Computed values

Crystal & Space group & Functional & Result \\
\hline
LiN₄NbSc₂ & Fmm2, #42 & r2SCAN shifted to the HSE06 gap & long-wavelength index of refraction 2.88; optical permittivity ε_opt 8.30; index of refraction at 589 nm 3.21; long-wavelength Δn 0.139; Δn(589 nm) 0.255; energy at which direct absorption first reaches 1 per micrometre 2.17 eV \\
Br₈Co₂CsRb & P-1, #2 & HSE06 & calculated direct band gap 2.22 eV \\
KCrUO6(NO3) & P21/c & r2SCAN & c-axis hole mass m_h,c 6.8 m0; m_h* (∥ b) 7.0 m0; effective mass of holes normal to the (100) plane 14 m0 \\
Au2S & Pn-3m & r2SCAN & average net Bader charge per Au atom 0.16 e; average net Bader charge per S atom -0.32 e \\
Pd₃ScY₂ & P-3m1, #164 & r2SCAN & C11 142 GPa; C12 81.2 GPa; C13 82.1 GPa; C33 134 GPa; C44 33.2 GPa; C14 -5.6 GPa \\
Ba₆Ga₅O & R-3c, #167 & r2SCAN & mean atoms-in-molecules (AIM) basin volume for Ba 31.3 Å³; mean atoms-in-molecules (AIM) basin volume for Ga 33.7 Å³; mean atoms-in-molecules (AIM) basin volume for O 17.0 Å³ \\
CeNbO₄ (cerium niobate) & C2/c, #15 & r2SCAN+U & B_0 117 GPa \\
Hf3Fe2Pd & P4/mmm & r2SCAN & G 59.9 GPa; Young's modulus 159 GPa; Poisson's coefficient ν 0.33; crystal density 12.6 g/cm3; bulk modulus 153 GPa; universal elastic anisotropy (A_U) 0.14 \\